First-principles data

Task: estimate the DFT (r2SCAN) result for KGaW2O8 [#164].
Answer: density-of-states mass of conduction electrons 10 m_e, conduction-band effective DOS at room temperature 8e+20 cm⁻³, energy difference between the first and second conduction bands 0.08 eV, effective mass of holes 2.9 m_e, valence band DOS mass 8.1 m_e and valence-band effective DOS at room temperature 5.8e+20 cm⁻³

Q: What does DFT (r2SCAN) give for HfPdAuZn [F-43m]?
A: The color coordinate L* is 70, the CIELAB red-green coordinate a* is 21, the CIE 1976 b* coordinate is 8 and the colour coordinate C* (CIELAB) is 23.

Task: estimate the DFT (r2SCAN) result for Zn2(SeO3)F2 [Pnma].
Answer: single-crystal elastic constant C11 130 GPa, single-crystal elastic constant C12 53.3 GPa, single-crystal elastic constant C13 53.5 GPa, single-crystal elastic constant C22 171 GPa, single-crystal elastic constant C23 57.3 GPa and single-crystal elastic constant C33 114 GPa

Task: estimate the DFT (r2SCAN) result for Sr2PtCuGa4 [#38].
Answer: N(EF) with SOC 0.41 per eV per atom

Task: estimate the DFT (r2SCAN) result for BaRuIn4 [#51].
Answer: average Bader volume of Ba 28.4 Å3, average Bader volume of Ru 22.6 Å3 and average Bader volume of In 26.0 Å3

Task: estimate the DFT (r2SCAN) result for ZrNiPdAl [#164].
Answer: λ_dip (reflectance) 650 nm and reflectance at the dip minimum 40 %

Task: estimate the r2SCAN+rVV10 result for SrUSn2S6 [#146].
Answer: electron mass m* in the basal (ab) plane 38 m_e

Task: estimate the DFT (r2SCAN) result for Ni3Pd3Ge2Si [#189].
Answer: unscreened Drude plasma energy 3.89 eV, minimum principal-axis bare plasma energy ħω_p,min 3.75 eV, lowest-energy plasmon 18.22 eV, negative of the ratio of the real to the imaginary part of the permittivity at 633 nm 0.02, percentage of solar radiation absorbed by an opaque slab 44 % and luminous transmittance of a 10 nm thick film 24 %